DFT results

OH-terminated α-cristobalite SiO₂(101) with 4.9 single Si-OH groups per nm², band of the C-C stretch of CH bonded to two C and Ru (the lower in wavenumber of 2 such; one mode per cell) at the reacting site before the step O-Ru(C5H5)* + HCOOH → O-Ru(O2CH)* + CpH (earlier: RuCp2 binds at O-H and loses Cp as CpH), 1.6 nm² cell by r2SCAN+rVV10 (remark: such values missed their lab check in r2SCAN+rVV10) => harmonic wavenumber 1119 cm-1, harmonic wavenumber with D in place of H 1061 cm-1
GaN, Be_Ga–As_N complex, charge +1, Cs symmetry, local vibrational mode: the 3rd highest of 7, mostly of atoms other than the defect's Be, in a phonon gap by RPBE at r2SCAN's lattice (remark: its lab check passed, but had no case like this; the structure may be metastable in r2SCAN; the structure changed as it relaxed) => harmonic wavenumber 510 cm-1
4H-SiC(0001), with one OH on each top Si atom, band of the Si-O stretch of OH bonded to Si (the lower in wavenumber of 2 such; 8 modes per cell) at the reacting site before the step O-H* + MoO2Cl2 → O-MoO2Cl* + HCl, 1.0 nm² cell by rev-vdW-DF2 (remark: an idealized termination) => harmonic wavenumber (intensity-weighted mean) 820 cm-1
monoclinic HfO₂(001) surface after amination, with 3.8 bridging NH₂ per nm² and 3.8 bridging OH per nm², band of the O-H stretch of hydrogen-bonded OH bonded to two Hf (3 modes per cell) at the reacting site before the step N-H* + MoO2Cl2 → N-MoO2Cl* + HCl, 1.1 nm² cell by rev-vdW-DF2 (remark: such values missed their lab check in r2SCAN+rVV10) => harmonic wavenumber (intensity-weighted mean) 2900 cm-1